Calculated properties

hydroxyl-covered monoclinic HfO2(001) with a bridging OH density of 7.6 × 10¹⁴ cm⁻², Hf atom (in C6H16HfN2; bonded to 2 N, and to 3 O of the surface) of the adsorbed product of the step O-H* + O-Hf(NEtMe)3* → (O)2Hf(NEtMe)2* + HNEtMe (earlier: Hf(NEtMe)4 binds at O-H and loses NEtMe as HNEtMe), surface coverage 0.95 nm⁻²
functional: PBEsol ΔSCF on r2SCAN+rVV10 geometries
remark: its lab check passed, but had no case like this; its calibration, in a metal, may not carry over; the product may have lower forms; less sure for a transition metal in a compound
binding energy Eb of the hafnium 4f7/2 level with respect to the vacuum level of the surface without adsorbates (calibrated to one measured line): 20.52 eV